Calculated properties

Compound, Space group, System, Theory, Remark, E_vac − E_VBM [eV]
elpasolite CrNaK2F6 (110), -, 8.8 Å film, r2SCAN+rVV10, -, 5.33
Zn2Hg2CdTe5 (100), #5, 10.0 Å film, r2SCAN meta-GGA, -, 5.55
InZnAgTe3 (010), #8, 8.9 Å film, vdW-DF3-opt1, -, 5.30
Cd2Rb2SSe2 (110), #12, 12.2 Å film, DFT-LDA, -, 4.23
GeTe, -, "Se substituting for Te in a sheet, 6.25% Se", r2SCAN meta-GGA, doubtful, 5.63
Sr2OTe (110), #63, 16.2 Å film, MS-B86bl, -, 4.22
AlSc2Y2N5 (110), #12, 12.1 Å film, WC, -, 2.62
high-pressure uranic oxide (100), -, 7.8 Å film, DFT (PBEsol), -, 7.39
MnBaP2S8 (10-10), #147, 10.0 Å film, DFT-LDA, -, 5.91
K3LaBr6, R-3, "(11-20) surface, 12.4 Å film", r2SCAN meta-GGA, -, 6.34
BiF2Cl (001), #63, 14.3 Å film, vdW-DF3-opt1, -, 8.17
In2Cd2O5 (11-20), #160, 7.1 Å film, r2SCAN+D3(BJ), -, 5.88